Simulation summary

The Ru_Ge defect in zincblende GeSi (ordered model, neutral) was studied in r2SCAN meta-GGA, where its d(Ru–Si) for the 4 closest Si atoms equals 2.32 angstrom and its spring constant along the Ru–Si axis for each of the 4 nearest Si atoms equals 10.1 eV/Å².